Computed values

Formula  Space group  Case  Method  Remark  Result
polar orthorhombic (Pca21) ZrO2 with Si on 6.25% of the cation sites, with the dopants filling adjacent cation planes in turn, normal to the polar phase's c axis  -  stress-free, Zr30Si2O64 cell, uniform polarization reversal with oxygen crossing the cation planes, through Pbcm  PBEsol  the same calculation in r2SCAN+rVV10 missed its lab check; real films switch at far lower fields  forward-switching intrinsic Ec, from the steepest gradient of the energy–polarization path 17.3 MV/cm; intrinsic coercive field from the maximum slope of the switching path, backward 17.2 MV/cm
Ge(100)-p(2×2) (clean, buckled dimers)  -  surface Ge atom (bonded to 3 Ge, and to Hf of the adsorbate; 0.3 Å below the adsorbate-free surface's top heavy atom) beside intact adsorbed HfCl4, surface concentration Γ = 0.78 nm⁻²  r2SCAN on r2SCAN+rVV10 geometries  -  Bader atomic charge q(Ge) in the electronic ground state -0.18 e; Bader charge on core-ionised Ge, counting the hole's positive charge -0.47 e
indium gallium zinc oxide  No. 160  tantalum dopant on a zinc site (TaZn), modeled as ordered, charge state q = +3  PBEsol  its small supercell probably lowers the symmetry  Ta–O distance to the 3 nearest O neighbors 1.88 Å; longitudinal force constant ΦL(Ta–O) for the 3 O atoms nearest to Ta 22.4 eV/Å²; 4th shortest Ta–O interatomic distance 1.89 Å; k_stretch(Ta–O) for the 4th nearest O 19.5 eV/Å²; 5th shortest Ta–O interatomic distance 2.29 Å; k_stretch(Ta–O) for the 5th nearest O 0.4 eV/Å²
HCl* + * → Cl* + H* on Al-terminated Al3Ta(110), with * a surface site  -  -  rev-vdW-DF2  this method missed its lab check  transition-state energy relative to the adsorbed reactant 0.15 eV; ETS − E(gas-phase reactant) -0.13 eV
MoOCl adsorbed on Si-terminated hexagonal MoSi2(10-11)  -  -  detailed balance with unit sticking on r2SCAN+rVV10//rev-vdW-DF2  the same calculation in rev-vdW-DF2 missed its lab check on binding energies  log₁₀ of the desorption rate coefficient in s⁻¹ at 200 °C -36.7; log₁₀ of the desorption rate coefficient in s⁻¹ at 300 °C -27.0; log₁₀ of the desorption rate coefficient in s⁻¹ at 400 °C -20.2
reaction producing Ga(OH)2(ONH2)(H2O) plus Ga(OH)3(H2O) from Ga(OH)2(OGa(OH)2(H2O))(H2O) and NH2OH in aqueous medium  -  1 M undissociated species in pure water, implicit solvent only  ωB97M-V/SMD//B3LYP-D4  checked against only a few measurements  Gibbs free energy of reaction at 25 °C 15.6 kJ mol⁻¹; reaction electronic energy 18.4 kJ mol⁻¹
gas-phase dissociation SnF4(PMe3) → SnF3(PMe3) + F  -  -  PBE0-D3(BJ)//ωB97X-D3(BJ)  not checked against measurements  bond dissociation energy at 0 K 4.73 eV
amorphous WO3 with 4.1 OH per nm² (a model of tungsten's native oxide)  -  (cyclopentadienyl)trimethoxohafnium adsorbed, 1.46 nm² cell, gas at 10 Pa  transition-state theory on rev-vdW-DF2//r2SCAN+rVV10  not checked against measurements; a structure isn't fully relaxed; one patch of a glass that a learned potential made; the adsorbed molecule has a nearly broken bond  log10 of the equilibrium fractional coverage of the molecular (non-dissociated) precursor state at 250 °C, ignoring its reactions -4.3
amorphous SiO2 with 4.1 OH per nm²  -  C atom (in a molecule with no bond to the surface; bonded to H and 2 C; one of 4 alike) of intact adsorbed benzotriazole, coverage 0.69 per nm²  HSE06 ΔSCF on r2SCAN+rVV10 geometries  not checked against measurements; one small patch, and a learned potential made the glass; the surface is metastable, as it has a lower form  core-level C 1s binding-energy shift (relative to C bonded to H and 2 C in gaseous benzotriazole, 1.38 and 1.41 Å from its heavy neighbours) -0.59 eV
V_O defect in the interface region of a-Hf0.5Zr0.5O2 on a-SiO2  -  5.6 Å into the amorphous Hf0.5Zr0.5O2 from interface 1, site bonded to 3 Zr, EF at the VBM of amorphous Hf0.5Zr0.5O2, vs. O2 molecules  HSE06  one site in one model; not converged with the cell's size; not checked against measurements  defect formation energy in charge state -1 10.65 eV
amorphous indium gallium zinc oxide with an atomic ratio of In:Ga:Zn = 1:3:6  -  O atom (neighbours Ga at 1.84 Å (which has 4 O), Zn at 1.94 Å (5 O), Zn at 2.31 Å (5 O), In at 2.34 Å (6 O)), quenched sample no. 1, free of defects, convolved with a 1 eV broadening function, energies calibrated on the observed peak of ZnO  LAK with a full core hole on r2SCAN geometries  such values missed their lab check; a learned potential made the glass  X-ray absorption peak energy Ep (O K edge, 5th of 5 peaks) 543.9 eV
initially bare Mo(110), then modified (added H: 4.8 per nm²)  -  recoil ejection of H from the surface, kick along the outward normal to the H atom, which has 3 H-Mo bonds to the surface and is outermost, 0.84 nm² cell at 0 K, one trajectory after a recoil of 3.246 eV  r2SCAN molecular dynamics  -  displacement of H along the outward surface normal after 2.22 fs 0.54 Å; displacement of H along the outward surface normal after 4.79 fs 1.07 Å; displacement of H along the outward surface normal after 7.56 fs 1.50 Å; displacement of H along the outward surface normal after 12.47 fs 2.02 Å; displacement of H along the outward surface normal after 19.79 fs 2.54 Å
an isolated pair of neutral P and Ba atoms  -  lowest electronic state found, spin-unrestricted  scalar-relativistic Hartree-Fock  unlike r2SCAN's  net unpaired electron count at an internuclear distance of 0.25 Å 5; net unpaired electron count at an internuclear distance of 0.3 Å 1; net unpaired electron count at an internuclear distance of 0.35 Å 3; net unpaired electron count at an internuclear distance of 0.4 Å 3; net unpaired electron count at an internuclear distance of 0.6 Å 3; net unpaired electron count at an internuclear distance of 1 Å 1
amorphous indium gallium zinc oxide with an atomic ratio of In:Ga:Zn = 1:2:1  -  O atom (neighbours Ga at 1.88 Å (which has 4 O), Ga at 1.92 Å (5 O), Ga at 1.93 Å (4 O), Zn at 2.30 Å (5 O); 2.41 Å from the defect) at interstitial H (charge -1; as H on metal; nearest metals Ga at 1.7 Å, Zn at 1.7 Å, Ga at 2.5 Å, Zn at 2.7 Å and Ga at 3.0 Å)  r2SCAN ΔSCF  not checked against measurements; a learned potential made the glass; usually not the lowest form at this charge; includes a lasting rearrangement of the glass; without the cell's charged background, about 0.2 eV higher per unit of positive charge  oxygen 1s core-level binding energy minus its mean value in the film without defects 0.26 eV
one Sr atom on free-standing monolayer h-BN with a four-atom hole (one N and its three neighbours) whose 6 rim atoms are replaced by O  -  where it lands, in a periodic sheet of 68 atoms  HSE06+rVV10 on r2SCAN+rVV10 geometries  -  highest occupied molecular orbital (HOMO) energy with respect to the vacuum on the atom's side of the sheet -2.32 eV; ε_LUMO relative to E_vac on the atom's side -1.49 eV
near-interface O vacancy in Al2O3/4H-SiC(0001)  -  depth 5.9 Å in a-Al2O3 from interface 1 with the Si face (0001) of 4H-SiC, site with 3 Al neighbours  HSE06  one site in one model; this method missed its lab check  27Al isotropic hyperfine interaction at the main spin-bearing atom, charge state +1 504.4 MHz